{"formula": "Si(001)-(2×1) slab with the remaining surface sites passivated by hydrogen", "case": "band of the symmetric Si-H stretch of SiH3 bonded to Si (one mode per cell) at the reacting site after the step Si2H6(g) → Si2H5* + H* (at the two atoms of one dimer (bare Si and bare Ge)), 2.4 nm² surface cell", "xc": "r2SCAN+rVV10", "remark": "the product may have lower forms", "mean length of the stretching bonds [Å]": 1.486, "Cartesian force constant between the bond's two atoms (along the bond) [eV/Å²]": 16.5}
{"formula": "adatom of Mo on free-standing monolayer MoS2 (2H) under 2% biaxial compression", "xc": "dielectric-dependent range-separated hybrid r2SCAN", "most stable charge with Fermi level in mid gap [e]": 1, "highest stable charge [e]": 1, "lowest stable charge [e]": -1}
{"formula": "Hf0.5Zr0.5O2 (polar orthorhombic Pca2₁) doped with Ca on 3.12% of the cation sublattice and charge-balanced by vacancies on 1.56% of O sites", "case": "Zr16Hf15CaO63 SQS (one configuration), (111) film, in-plane strain 0% biaxial, single domain, long axis labelled 1, polarization axis labelled 3 with its sense taken from the fluorite parent", "xc": "r2SCAN+rVV10", "remark": "not checked against measurements", "piezoelectric constant e33 [C/m²]": -1.37, "piezoelectric constant e31 [C/m²]": -1.28, "piezoelectric constant e32 [C/m²]": -1.60, "piezoelectric constant e15 [C/m²]": -0.19, "piezoelectric constant e24 [C/m²]": 0.65}
{"formula": "gaseous CH2NHMe", "case": "name: methylaminomethyl radical", "xc": "ωB97X-D3(BJ)", "Hirshfeld charge on the CH2 group [e]": -0.06, "Hirshfeld charge on the NH group [e]": -0.03, "Hirshfeld charge on the CH3 group [e]": 0.08, "Hirshfeld spin population on the CH2 group": 0.71, "Hirshfeld spin population on the NH group": 0.24, "Hirshfeld spin population on the CH3 group": 0.05}
{"formula": "Mo(110) bearing 5.4 terrace Cl per nm²", "case": "etch step *MoOCl3 + *Cl → MoOCl4(g) (the Mo is an adatom, and takes Cl from the terrace), 1.12 nm² supercell", "xc": "r2SCAN+rVV10", "remark": "the saddle may be that of another motion", "zero-point correction to the activation barrier [eV]": 0.00}
{"formula": "Zr2Ag", "sg": "I4/mmm", "case": "r2SCAN structure", "xc": "r2SCAN with spin–orbit coupling + Boltzmann transport with a constant relaxation time", "remark": "the same calculation in r2SCAN missed its lab check on Hall coefficients for a constant mean free path; the mean Hall coefficient's sign depends on the scattering that is assumed", "ordinary weak-field Hall coefficient at 295 K (negative if electron-like) (field along a) [×10⁻¹⁰ m³/C]": 5.06, "ordinary weak-field Hall coefficient at 295 K (negative if electron-like) (field along c) [×10⁻¹⁰ m³/C]": 1.16, "ordinary weak-field Hall coefficient at 295 K (negative if electron-like) (averaged over directions) [×10⁻¹⁰ m³/C]": 3.76}
{"formula": "gas-phase dissociation MoCpCl(CO)⁺ → MoCl(CO) + Cp⁺", "xc": "ωB97M-V//ωB97X-D3(BJ)", "remark": "not checked against measurements; a ground state's spin is unsure", "dissociation energy at 0 K [eV]": 5.18}
{"formula": "amorphous SiO2 with 4.1 OH per nm²", "case": "reaction O-H* + IiPr → O* and (IiPr·H)* (IiPr = 1,3-diisopropylimidazol-2-ylidene), 1.45 nm² cell, gas at 10 Pa", "xc": "transition-state theory on HSE06-D3(BJ)//r2SCAN+rVV10", "remark": "r2SCAN+rVV10 missed its lab check on sticking probabilities; no saddle was found; one patch of a glass that a learned potential made; the product can fall back, so it assumes a further step that takes 1 s; the reference surface relaxed to a lower form; the slab has a lower form", "log10 of the net rate per site in s⁻¹, ignoring competing reactions (150 °C)": 4.3, "log10 of the net rate per site in s⁻¹, ignoring competing reactions (250 °C)": 4.3, "log10 of the net rate per site in s⁻¹, ignoring competing reactions (350 °C)": 3.9, "log10 of the net rate per site in s⁻¹, ignoring competing reactions (450 °C)": 1.5}
{"formula": "Si30C10O55H30 model of organosilicate glass (SiCOH) with a methyl-to-silicon ratio of 1:3", "case": "reaction Si-O + HCl → Si-Cl + H-O of one molecule with one Si-O bond, pristine network before the molecule arrives, at one representative 1.62 Å bond from the attacked Si in its SiO4 unit to the leaving O, which bridges 2 Si at 137°", "xc": "r2SCAN+rVV10", "remark": "the glass is a bond-switching model", "Bader charge of the attacked Si [e]": 3.27, "Bader charge of the leaving O [e]": -1.63}
{"formula": "gas-phase ion-pair dissociation e⁻ + CoCl(CO) → Co(CO)⁺ + Cl⁻ + e⁻", "xc": "B2GP-PLYP-D3(BJ)//ωB97X-D3(BJ)", "remark": "not checked against measurements", "thermochemical threshold energy at 0 K [eV]": 8.04}
{"formula": "gas-phase dissociative electron attachment e⁻ + Ni(iPr-amd) → Ni + iPr-amd⁻", "case": "iPr-amd: N,N'-diisopropylacetamidinato", "xc": "ωB97M-V//ωB97X-D3(BJ)", "remark": "not checked against measurements", "thermochemical threshold energy at 0 K [eV]": 1.41}
{"formula": "Ge cluster model GeH(OH)2-GeH3 undergoing Ge-Ge oxidation by HO2⁻ in water", "case": "3 more waters included explicitly, 1 mol dm⁻³ etchant, oxidation proceeds stepwise", "xc": "ωB97M-V/SMD//B3LYP-D4", "remark": "this method missed its lab check; probably too high, as this functional overestimates saddles with a long O-O bond; ωB97M-V's barriers for Ge and SiGe are far above those from measured etch rates", "gas-phase electronic part of the Gibbs energy barrier at 25 °C [kJ/mol]": -70.9, "continuum solvation part of the Gibbs energy barrier at 25 °C [kJ/mol]": 91.4, "zero-point part of the Gibbs energy barrier at 25 °C [kJ/mol]": 7.5, "thermal enthalpy part of the Gibbs energy barrier at 25 °C [kJ/mol]": -1.3, "entropic (-TΔS) part of the Gibbs energy barrier at 25 °C [kJ/mol]": 56.9}